First-principles data

Task: estimate the r²SCAN+rVV10 result for the reaction Al* + CO(g) → Al(CO)* at a top Al atom (originally bonded to 3 F and 3 O) on F-terminated α-Al2O3(0001) (10.2 F/nm²) (in a rebuilt form of the surface, 1.37 nm² cell) (remark: not checked against measurements; the starting site has a lower form; the surface has many rebuilt forms, and lower ones may exist).
Answer: ligand uptake energy (negative = exothermic) -0.91 eV

Task: estimate the rev-vdW-DF2 result for CH2C(O)CHC(CH2)O on the Si-terminated PtSi(011) surface (axes b < a < c).
Answer: closest C(ads)–Pt(surf) contact 2.47 Å, closest O(ads)–Si(surf) contact 1.71 Å, closest C(ads)–Si(surf) contact 1.96 Å, longest carbon-carbon bond length in the adsorbate 1.49 Å and d_max(C-O) within the adsorbate 1.37 Å

Task: estimate the r²SCAN-D4/SMD//B3LYP-D4 with no outer waters result for the aqueous conversion of [In(C6H5O7)(H2O)3] (octahedral, singlet, ligand bound by 1 alcohol O and 2 carboxyl O, protonated at carboxyl O) to [In(C6H6O7)(OH)(H2O)2] (octahedral, singlet, ligand bound by 1 alcohol OH and 2 carboxyl O, protonated at carboxyl O and coordinated alcohol O) (balanced by liquid water; ligand, in any protonation state: citrate) (remark: not checked against measurements).
Answer: ΔG° at 25 °C 20.5 kJ mol⁻¹

Q: What does HSE06 on r²SCAN geometries give for an O atom (bonded to 3 Ga at 1.80 to 2.01 Å) in amorphous-phase Ga2O3 (defect-free, quenched sample 3) (remark: such values missed their lab check; a learned potential made the glass)?
A: The ¹⁷O C_Q is 6.05 MHz.

Q: What does DFT-r2SCAN give for a tin dopant on an aluminum site in aluminum nitride (charge +1)?
A: The Sn displacement from the ideal lattice site is 0.02 Å.

Task: estimate the ωB97M-V//ωB97X-D3(BJ) result for the gas-phase dissociation CuCl(NH3)⁻ → CuCl⁻ + NH3 (remark: not checked against measurements).
Answer: dissociation energy at 0 K 0.66 eV

Q: What does HSE06 on r²SCAN+rVV10 geometries give for co-substituted orthorhombic Hf0.5Zr0.5O2 (space group Pbcn, No. 60) with 6.25% Ta occupancy of the cation sites and 3.12% N occupancy of the anion sites (stress-free, one quasi-random Hf15Zr15Ta2O62N2 cell) (remark: not checked against measurements)?
A: The theoretical VBM–CBM gap (counting any defect levels) is 5.15 eV.

Q: What does DFT-HSE06 give for the complex formed by a vacant nitrogen site and a boron dopant on a silicon site in beta-silicon nitride (charge +1, spin 1/2, on the N site with 3 Si at a mean 1.73 Å, about Cs symmetry, nucleus: N with 3 Si at 1.70 to 1.76 Å, 1.7 Å from the atom with the most spin) (remark: this charge is never the stable one)?
A: The a_iso(¹⁴N) is 12.6 MHz, the ¹⁴N dipolar HFCC A_dip (A∥ = A_iso + 2A_dip) is 1.80 MHz, the e²Qq/h (¹⁴N) is -2.27 MHz, the quadrupole asymmetry parameter is 0.23, the atomic spin population (Voronoi partitioning) is 0.035 electrons and the atomic s spin population ρs (PAW sphere) is 0.004 electrons.

Q: What does PBEsol on r²SCAN geometries give for Be substituting for Hf at the I2 intrinsic stacking fault on (0001) in hafnium (space group P6_3/mmc) (remark: not checked against measurements)?
A: The segregation energy at the site closest to the fault plane (negative = bound) is -0.128 eV and the segregation energy at the lowest-energy site near the fault (negative = bound) is -0.124 eV.

Q: What does rev-vdW-DF2 give for the surface reaction CO2_ads → CO_ads + O_ads on Rh(111) with 9.9 × 10¹⁴ cm⁻² of preadsorbed O (1.01 nm² cell) (remark: not checked against measurements; the layer rearranges into a higher form than its reference, and a lower one may exist; the search may have missed a lower arrangement of the layer)?
A: The ΔE of reaction with adsorbates at infinite separation is 1.38 eV.

Task: estimate the HSE06 on r²SCAN geometries result for the laterally shifted antiphase boundary on (110) in beryllium telluride (space group F-43m) (after sliding sideways from the ideal structure) (remark: not checked against measurements).
Answer: planar fault energy 555 mJ/m²

Task: estimate the transition-state theory with Eckart tunneling on PW6B95-D3(BJ)//ωB97X-D3(BJ) result for the gas-phase oxidative addition Ru(C2H5)Cp(CO) + SiH4 → RuH(C2H5)(SiH3)Cp(CO) (remark: the same calculation in ωB97M-V missed its lab check on rates; part of the path wasn't followed, so the barrier may be higher; may be far slower at low pressure).
Answer: log10 k at 100 °C (high-pressure limit, k in cm³ molecule⁻¹ s⁻¹) -19.0, log10 k at 200 °C (high-pressure limit, k in cm³ molecule⁻¹ s⁻¹) -17.5, log10 k at 300 °C (high-pressure limit, k in cm³ molecule⁻¹ s⁻¹) -16.6 and log10 k at 400 °C (high-pressure limit, k in cm³ molecule⁻¹ s⁻¹) -15.9